- Ru1 Si1 (space group Pm-3m), shear plane (123), shear direction [-1-11], remaining stresses zero: r²SCAN (remark: not checked against measurements; approximate; only a few wavevectors were tested) ideal strength (true stress, limited by phonon instability) 17.9 GPa, critical engineering shear strain γc for the first lattice instability 14.9 %